According to r²SCAN with HSE06 band edges, Li on Sr's site in SrSi7P10 [P1] (in the growth that favours it most) has a formation energy with Fermi level at valence band top (charge +1) of 1.10 eV, a formation energy with Fermi level at valence band top (charge 0) of 1.33 eV and a formation energy with Fermi level at valence band top (charge -1) of 1.81 eV.